DFT results

formula	space group	case	functional	result
MoPtGa	Cmmm	+2% uniaxial strain parallel to [100]	DFT-LDA	density of states N(E) averaged over approximately EF ± 0.2 eV 0.638 states/eV per atom
Re2SiGe	P21	-	HISS	mean atomic volume 13.8 Å³ per atom
TiTaCo5Pt	Pmm2	-	GGA-PBEsol	Debye temperature from elastic constants 498.1 K
Ta2Cu	Fmmm	-	r²SCAN	mass density 14.72 g/cm3; mean nearest-neighbour (NN) spacing 2.697 Å; a 3.600 Å; unit cell dimension b 4.230 Å; unit cell dimension c 12.61 Å; avg. NN distance at the Cu site (12 neighbors) 2.797 Å